DFT results

* MnFe5Pd2 (Pmmm): r2SCAN longest distance from Fe to its first shell of neighbours 3.235 Å
* Fe₇Pt (Cmmm), -1% (010) biaxial strain: PBEsol longest distance from Fe to its first shell of neighbours 3.007 Å, strain normal to the (010) plane 0.704 %
* FeGe₂F₆ (P-1): r2SCAN+rVV10 longest distance from Fe to its first shell of neighbours 2.086 Å
* ferrocene (C₁₀H₁₀Fe) (P2₁/c), pressurized to 3 GPa: r2SCAN+D3(BJ) longest distance from Fe to its first shell of neighbours 2.030 Å, change in volume -13.99 %
* Fe3Co4Ni5 (Pmm2), +1% biaxial strain in the (001) plane: PBEsol longest distance from Fe to its first shell of neighbours 2.489 Å, strain normal to the (001) plane -1.189 %
* C₂₀H₁₆Br₄FeS₈Se₈ (P-1), -0.8% (010) biaxial strain: r2SCAN+D3(BJ) longest distance from Fe to its first shell of neighbours 2.378 Å, strain normal to the (010) plane 0.844 %
* C₅FeO₅ (C2/c), pressurized to 1 GPa: HSE06+D3 longest distance from Fe to its first shell of neighbours 1.795 Å, change in volume -8.133 %
* MgLa₂FeO₆ (C2/m), pressurized to 4 GPa: r2SCAN (remark: doubtful: the cells may be in different spin or electronic states, so their differences needn't come from the stated change) longest distance from Fe to its first shell of neighbours 1.894 Å, change in volume -2.002 %
* Fe5Al3 (Cmmm), -1.5% uniaxial strain along [001]: PBEsol longest distance from Fe to its first shell of neighbours 2.954 Å, mean transverse strain 0.370 %
* FeRhNi₄ (Amm2), +2% (001) biaxial strain: PBEsol longest distance from Fe to its first shell of neighbours 2.574 Å, strain normal to the (001) plane -1.636 %
* Fe₄Co₄PtNi (Amm2): PBEsol longest distance from Fe to its first shell of neighbours 2.574 Å
* MnFe₃Pd₃Ni (Pmm2), pressurized to 8 GPa: r2SCAN longest distance from Fe to its first shell of neighbours 2.819 Å, change in volume -4.113 %